[r²SCAN] monoclinic NbFeCaSrO₆(310) (Cc, No. 9) (remark: may be polar): specific surface energy = 1.27 J/m²
[r²SCAN] monoclinic intermetallic Cr₂NiIn (P2₁/m, No. 11): E_f = -0.05 eV atom⁻¹
[r²SCAN] cubic manganese cobalt germanide (Mn₁₄CoGe) (Pm-3m, No. 221), (110) surface: specific surface energy = 1.49 J/m²
[r²SCAN] rhombohedral rhodium thallium hydride (RhTl₃H₆) (R-3m, No. 166), ISPIN = 1: calculated minimum direct energy gap = 1.73 eV
[r²SCAN] triclinic scandium molybdenum oxide (ScMoO₂) (P-1, No. 2): largest atomic magnetic moment = 1.53 μB, magnetization = 0.00 T, abs((N_↑ − N_↓)/(N_↑ + N_↓)) at EF = 0.00 %
[HSE] tetragonal CuPb₂Si₂O₇Cl (P4bm, No. 100): E_f = -1.76 eV atom⁻¹
[r2SCAN+U] thortveitite-type chromium(II) diphosphate: mass per unit volume = 3.57 g/cm³, energy relative to the most stable decomposition products = 45 meV per atom
[r²SCAN] monoclinic MoSrSiO₆ (P2/c, No. 13): volume = 14.3 Å³ per atom
[r²SCAN] hexagonal intermetallic Co₃Rh (P6₃/mmc, No. 194): volume = 11.6 Å³ per atom
[r²SCAN] tetragonal intermetallic TiW₇(113) (P4/mmm, No. 123): workfunction = 4.42 eV
[r2SCAN+rVV10] triclinic ruthenium arsenide (Ru₃As₂) (P-1, No. 2): mass per unit volume = 9.66 g/cm³, energy relative to the most stable decomposition products = 97 meV per atom, cohesive energy of the solid = 5.42 eV atom⁻¹, D(EF) = 0.40 per eV per atom
[r²SCAN] CoInSn2 (C2/m): volume = 21.4 Å³ per atom